DFT results

[r2SCAN+rVV10 shifted to the HSE06 gap] C5H7BrO2 (P212121): direct absorption onset at α = 1 μm⁻¹ = 5.52 eV, calculated excess of the optical onset over the energy gap = 0.24 eV, direct absorption onset at α = 10 μm⁻¹ = 5.86 eV, coefficient of direct absorption for 589 nm light = 0.00 per μm, ideal PCE at 0.5 μm absorber thickness (direct transitions only) = 0.0 %
[r2SCAN shifted to the HSE06 gap] Sr5V3O12Cl (P63/m): direct absorption onset at α = 1 μm⁻¹ = 5.64 eV, calculated excess of the optical onset over the energy gap = 0.05 eV, direct absorption onset at α = 10 μm⁻¹ = 5.72 eV, coefficient of direct absorption for 589 nm light = 0.00 per μm, ideal PCE at 0.5 μm absorber thickness (direct transitions only) = 0.0 %
[r2SCAN shifted to the HSE06 gap] Sr2ZrF8 (I-42m): direct absorption onset at α = 1 μm⁻¹ = 8.96 eV, calculated excess of the optical onset over the energy gap = 0.15 eV, direct absorption onset at α = 10 μm⁻¹ = 9.59 eV, coefficient of direct absorption for 589 nm light = 0.00 per μm, ideal PCE at 0.5 μm absorber thickness (direct transitions only) = 0.0 %
[r2SCAN shifted to the HSE06 gap] CsAcMo2O8 (P-3m1, #164): direct absorption onset at α = 1 μm⁻¹ = 5.84 eV, calculated excess of the optical onset over the energy gap = 0.03 eV, direct absorption onset at α = 10 μm⁻¹ = 5.97 eV, coefficient of direct absorption for 589 nm light = 0.00 per μm, ideal PCE at 0.5 μm absorber thickness (direct transitions only) = 0.0 %